Calculated properties

(001) CoCu₂ surface [I4/mmm], t_film = 22.0 Å by DFT-PBEsol -> vacuum work function 4.71 eV
(001) YPd₄Sb₂ surface [P4₂/mnm], t_film = 10.8 Å by rMS-RPBEl -> vacuum work function 4.26 eV
(010) β-RbCO₂ surface, t_film = 16.9 Å by TASK -> vacuum work function 3.49 eV
(0001) Au₃Cu₃Ga surface [P6₃/m], t_film = 6.7 Å by DFT (r2SCAN) -> vacuum work function 5.02 eV
(010) NbCuSn surface [Pnma], t_film = 5.8 Å by DFT-PBEsol -> vacuum work function 4.63 eV
(110) Ir₄Ni₅ surface [I4/mmm], t_film = 5.5 Å by HSE03 -> vacuum work function 5.14 eV
(001) Ti₃V₂N₄ surface [C2/m], t_film = 6.2 Å by r2SCAN+D3(BJ)-ATM -> vacuum work function 3.81 eV
SnTe3 [P4/mmm], (110) surface, 18.9 Å film by DFT (r2SCAN) (remark: doubtful) -> vacuum work function 4.42 eV
(100) SrLa₇ surface [Immm], t_film = 9.2 Å by MS1 -> vacuum work function 2.67 eV
(110) TiNb₂Ru₃ surface [P4/mmm], t_film = 6.4 Å by r2SCAN+SOC -> vacuum work function 4.50 eV
Sc4Au2CuGa [R-3m], (11-20) surface, 7.0 Å film by DFT-PBEsol -> vacuum work function 3.84 eV
(110) Pt₄NiAg surface [P4/mmm], t_film = 7.8 Å by DFT-PBEsol -> vacuum work function 5.41 eV
Hf2ZrCo3 [P4/mmm], (110) surface, 6.6 Å film by HSE12s (remark: doubtful) -> vacuum work function 3.97 eV
(10-10) La₃RhIn₃Sn₂ surface [P-62m], t_film = 19.9 Å by hybrid DFT (HSE06) -> vacuum work function 3.24 eV
Nb₂RhS₆ [C2/m], two-dimensional structure, N = 2 layers by HSE06+D3(BJ) (remark: doubtful) -> vacuum work function 6.30 eV
TiPd₂Sn, film with its surfaces parallel to the (100) planes, ~8 Å thick ({110} of the parent tetragonal lattice), outermost Pd replaced by Pt by DFT (r2SCAN) -> vacuum work function 4.47 eV